SiHI2 on Si-terminated tetragonal MoSi2(112) with 1.8 C6H6 nm⁻² preadsorbed, periodic surface cell of 1.65 square nanometres by RPBE//rev-vdW-DF2 (remark: the same calculation in rev-vdW-DF2 missed its lab check on clean surfaces; an adsorbed state may be short-lived; the clean surface's cell may differ in width) -> change in adsorbate binding energy from the clean surface (positive = weakened, negative = strengthened) 0.47 eV
SiH2Cl adsorbed on Si-terminated CoSi2(111) precovered with 2.7 Me-amd per nm², 1.49 nm² cell, Me-amd: N,N'-dimethylacetamidinate by optB88-vdW//rev-vdW-DF2 (remark: the same calculation in rev-vdW-DF2 missed its lab check on clean surfaces; the layer has a lower arrangement that the search missed; the clean surface's cell may differ in width) -> change in adsorbate binding energy from the clean surface (positive = weakened, negative = strengthened) -0.61 eV
adsorbed CoCl on CoAl(110) (mixed Al/Co termination, 17.6 Co/nm² preadsorbed), periodic surface cell of 0.91 square nanometres by optB88-vdW//rev-vdW-DF2 (remark: the same calculation in rev-vdW-DF2 missed its lab check on clean surfaces; an adsorbed state may be short-lived; the program warned about an electronic state) -> change in adsorbate binding energy from the clean surface (positive = weakened, negative = strengthened) -0.28 eV
H2O2 adsorbed on CO-precovered Ir(111) with 7.8 CO per nm², periodic surface cell of 1.03 square nanometres by RPBE//rev-vdW-DF2 (remark: the same calculation in rev-vdW-DF2 missed its lab check on clean surfaces; it binds differently on the clean surface) -> change in adsorbate binding energy from the clean surface (positive = weakened, negative = strengthened) 0.58 eV